1. ordered In₀.₅Ga₀.₅As (I-42d): r²SCANh cell volume per atom 25.2 Å3/atom